Compound & Space group & System & Functional & Remark & Result \\
\hline
Hf$_9$Mg$_2$CaO$_3$ & P$\bar{3}$m1 & - & DFT-PBEsol & - & density of states within about 0.4 eV of the Fermi level 0.715 states/eV per atom \\
VTa$_2$TiS$_8$ & P2/m & - & r²SCAN+rVV10 & - & density of states within about 0.4 eV of the Fermi level 0.412 states/eV per atom; spin polarisation near the Fermi level 32.30 %; largest spin moment on one atom 1.585 μB \\
Pd$_2$MnMg & R$\bar{3}$m & - & AM05 & - & density of states within about 0.4 eV of the Fermi level 0.492 states/eV per atom; largest spin moment on one atom 3.847 μB \\
Al$_3$Cu$_5$Ni$_4$ & P3m1 & - & HSE03 & - & density of states within about 0.4 eV of the Fermi level 0.333 states/eV per atom \\
Mn$_4$WNb & P$\bar{3}$m1 & (0001) in-plane biaxial strain of +1% & DFT-HSE06 & doubtful: the average over energy may be far from the value at the Fermi level itself, and can even change the other way & density of states within about 0.4 eV of the Fermi level 0.820 states/eV per atom \\
GaAlAg$_2$Mg$_{12}$ & Cmmm & (001) plane strained biaxially by +1%, remaining dimensions unchanged & DFT-PBEsol & - & density of states within about 0.4 eV of the Fermi level 0.387 states/eV per atom; energy relative to the unstrained cell 1.175 meV/atom; mean in-plane stress, positive in tension 0.923 GPa \\
IrFe$_2$Mn$_3$Si$_6$ & C2/m & - & AM05 & - & density of states within about 0.4 eV of the Fermi level 0.615 states/eV per atom \\
Al$_4$Ti$_5$ & P6$_3$/mcm & at the lattice parameters of Zr$_5$Al$_4$ & HSEsol & - & density of states within about 0.4 eV of the Fermi level 0.657 states/eV per atom; spin polarisation near the Fermi level -8.40 %; largest spin moment on one atom 1.024 μB \\
Hf4GaO8 & F-43m & -0.5% biaxial strain in the (001) plane & DFT-PBEsol & - & density of states within about 0.4 eV of the Fermi level 0.225 states/eV per atom; energy relative to the unstrained cell 0.276 meV/atom; mean in-plane stress, positive in tension -0.582 GPa \\
Lu$_8$AsP$_3$Sb$_4$ & I4/mmm & at the lattice parameters of Sc$_8$AsP$_3$Sb$_4$ & vdW-DF-C09 & - & density of states within about 0.4 eV of the Fermi level 0.137 states/eV per atom \\
Sn$_2$InAg$_{12}$ & I4/m & - & WC & - & density of states within about 0.4 eV of the Fermi level 0.269 states/eV per atom \\
W$_{12}$MoNb$_2$Ta & Fmmm & - & DFT-HSE06 & - & density of states within about 0.4 eV of the Fermi level 0.329 states/eV per atom \\